Computed values

Compound	Symmetry	System	Functional	Remark	Result	observed
lithium cyanamide	I4/mmm	-	PBEsol	-	reciprocal of the direction-averaged inverse hole effective mass 1.108 m_e; polycrystalline shear modulus in the Voigt-Reuss-Hill approximation 15.35 GPa; aggregate Young's modulus Y (VRH) 41.91 GPa; elastic tensor component C11 63.28 GPa; elastic tensor component C12 31.59 GPa	-
zinc-blende boron arsenide	-	-1.6% (111) biaxial strain	BLYP	-	reciprocal of the direction-averaged inverse hole effective mass 0.239 m_e; ΔE vs. the undeformed cell 7.882 meV/atom; ⟨σ_∥⟩ (tension positive) -5.548 GPa	-
Ca4S3O	Pm-3m	-	PBE	-	reciprocal of the direction-averaged inverse hole effective mass 0.793 m_e; polycrystalline shear modulus in the Voigt-Reuss-Hill approximation 43.97 GPa; aggregate Young's modulus Y (VRH) 106.8 GPa; highest Gamma-point phonon wavenumber of the calculated cell 289.1 1/cm; Poisson's ratio (Voigt–Reuss–Hill average) 0.215; longitudinal sound velocity v_l (polycrystalline) 6.761 km s⁻¹	-
ZB indium phosphide	-	-1.5% (001) biaxial strain	GLLB-SC	-	reciprocal of the direction-averaged inverse hole effective mass 0.184 m_e	unstrained InP (sphalerite, F-43m): hole mass = 0.4 m_e
half-Heusler NiTiSi	-	uniaxial strain ε = +2.4% along [001]	LDA	-	reciprocal of the direction-averaged inverse hole effective mass 1.106 m_e; ΔE vs. the undeformed cell 5.435 meV/atom	-
KTaO3	Pm-3m	-3.6% biaxial strain in the (001) plane	SCAN	doubtful	reciprocal of the direction-averaged inverse hole effective mass 1.425 m_e	-
zinc-blende beryllium sulfide	F-43m	-	r2SCAN	-	reciprocal of the direction-averaged inverse hole effective mass 0.468 m_e	-
Ruddlesden-Popper Ba2SnO4	I4/mmm	+1.6% uniaxial strain along [001]	WC	doubtful	reciprocal of the direction-averaged inverse hole effective mass 1.282 m_e	-
zinc-blende SiGe	-	-1.5% (001) biaxial strain	GFN1-xTB (tight binding)	doubtful: the gap is so narrow that the bands may be inverted	reciprocal of the direction-averaged inverse hole effective mass 0.214 m_e	-
CaF2	Fm-3m	+2% biaxial strain in the (111) plane, other dimensions held	LDA	-	reciprocal of the direction-averaged inverse hole effective mass 1.970 m_e	-
half-Heusler ZrNiGe	F-43m	-	PBE	-	reciprocal of the direction-averaged inverse hole effective mass 0.584 m_e; polycrystalline shear modulus in the Voigt-Reuss-Hill approximation 79.13 GPa; aggregate Young's modulus Y (VRH) 199.3 GPa; elastic tensor component C11 242.4 GPa; elastic tensor component C12 85.79 GPa	-
Ge2STe	R3m	(0001)-plane biaxial strain: +1%, cell clamped out of plane	rev-vdW-DF2	doubtful	reciprocal of the direction-averaged inverse hole effective mass 0.259 m_e	-
antifluorite potassium telluride	-	+1% (001) biaxial strain	r2SCAN	doubtful	reciprocal of the direction-averaged inverse hole effective mass 2.598 m_e	-
HfSiC2	R3m	-	PBEsol	doubtful	reciprocal of the direction-averaged inverse hole effective mass 1.232 m_e	-
RhNaTl2F6	Fm-3m	-	PBEsol	doubtful	reciprocal of the direction-averaged inverse hole effective mass 7.816 m_e	-
AlB2N2P	I-4m2	-1.2% (001) biaxial strain	PBE	-	reciprocal of the direction-averaged inverse hole effective mass 0.379 m_e; ΔE vs. the undeformed cell 3.677 meV/atom; ⟨σ_∥⟩ (tension positive) -5.049 GPa	-
KMgBi	P4/nmm	-	PBE	doubtful	reciprocal of the direction-averaged inverse hole effective mass 0.152 m_e	-
zinc germanium nitride	R-3m	(0001)-plane biaxial strain: +2.4%, cell clamped out of plane	PBE	-	reciprocal of the direction-averaged inverse hole effective mass 0.654 m_e; ΔE vs. the undeformed cell 16.69 meV/atom; ⟨σ_∥⟩ (tension positive) 10.41 GPa	-
B2AlN3	I-4m2	-	r2SCAN	doubtful	reciprocal of the direction-averaged inverse hole effective mass 0.775 m_e	-
B1 cesium fluoride	-	-	PBEsol	-	reciprocal of the direction-averaged inverse hole effective mass 1.808 m_e	-
ringwoodite (magnesium orthosilicate)	-	uniaxially strained by +2.4% along [001], zero transverse strain	PBEsol	doubtful	reciprocal of the direction-averaged inverse hole effective mass 4.817 m_e	-
zinc-blende gallium arsenide	-	[110], [001] shear strain component = +2.25%	PBE+D3(BJ)	-	reciprocal of the direction-averaged inverse hole effective mass 0.064 m_e; ΔE vs. the undeformed cell 1.975 meV/atom; tangential stress 1.224 GPa	unstrained GaAs (zincblende, F-43m): hole mass = 0.45 m_e
wurtzite ZnO	P63mc	-1.5% biaxial strain in the (0001) plane	LDA	-	reciprocal of the direction-averaged inverse hole effective mass 0.458 m_e; ΔE vs. the undeformed cell 3.940 meV/atom; ⟨σ_∥⟩ (tension positive) -3.624 GPa	unstrained ZnO (wurtzite, P63mc): hole mass = 0.59 m_e (single value)
SnOS	P213	-	LDA	doubtful: the gap is so narrow that the bands may be inverted	reciprocal of the direction-averaged inverse hole effective mass 1.292 m_e	-
BaFCl	P4/nmm	using the SrFCl cell parameters	PBEsol	-	reciprocal of the direction-averaged inverse hole effective mass 1.123 m_e	-
Mg2CaSb2	P-3m1	P = 3 GPa	GLLB-SC	-	reciprocal of the direction-averaged inverse hole effective mass 0.257 m_e	-
TiSiC2	P-4m2	+2% (110) biaxial strain	BLYP	doubtful	reciprocal of the direction-averaged inverse hole effective mass 0.818 m_e	-
zinc-blende cadmium telluride	F-43m	-	PBEsol	-	reciprocal of the direction-averaged inverse hole effective mass 0.133 m_e; polycrystalline shear modulus in the Voigt-Reuss-Hill approximation 14.08 GPa; aggregate Young's modulus Y (VRH) 37.98 GPa; elastic tensor component C11 53.19 GPa; elastic tensor component C12 36.14 GPa	hole mass = 0.66 m_e (zincblende, 77 K), shear modulus = 13.9 GPa (polycrystal), Young's modulus = 37 GPa (zincblende), C11 = 53.5 GPa (cubic), C12 = 36.8 GPa (298 K)
Mg2BaSb2	P-3m1	P = 1.5 GPa	LDA (VWN)	-	reciprocal of the direction-averaged inverse hole effective mass 0.225 m_e	-
GaBAsSb	R3m	-	r2SCAN	-	reciprocal of the direction-averaged inverse hole effective mass 0.158 m_e	-
B3N2P	I-4m2	-	PBE	doubtful	reciprocal of the direction-averaged inverse hole effective mass 0.289 m_e	-
cadmium diarsenide	I4122	P = 1.5 GPa	WC	doubtful: the gap is so narrow that the bands may be inverted	reciprocal of the direction-averaged inverse hole effective mass 0.160 m_e	CdAs2 (tetragonal, I4122) at ambient pressure: hole mass = 0.346 m_e (single crystal, transverse, cyclotron resonance)